Computed values

Formula & Space group & System & Functional & Remark & Isotropic hyperfine coupling constant of ¹⁷⁷Hf [MHz] & ¹⁷⁷Hf anisotropic hyperfine parameter b (A∥ = a + 2b) [MHz] \\
\hline
monoclinic HfO2 & P21/c & C on O's site next to a vacancy of O, charge +1, spin 1/2, on the O site with 4 Hf at a mean 2.20 Å and the O site with 3 Hf at a mean 2.08 Å, about C1 symmetry, nucleus: Hf with 5 O at 2.04 to 2.17 Å and 1 C at 2.16 Å, 2.16 Å from the atom with the most spin & r2SCAN on HSE06 geometries & this charge is never the stable one; the isotropic part lacks core polarization & 13.9 & 4.08 \\